* MnSrO3 [C222_1]: r2SCAN+U shifted to the HSE06 gap refractive index na at 589 nm 2.35, RI at 589 nm (along b) 2.35, n (E ∥ c, λ = 589 nm) 2.51
* Zn2Ge2As3P [C2]: r2SCAN shifted to the HSE06 gap refractive index at 589 nm nearly normal to the ab plane 4.12, RI at 589 nm (along b) 4.12, 589 nm refractive index along an indicatrix axis inclined at 3° to a 4.25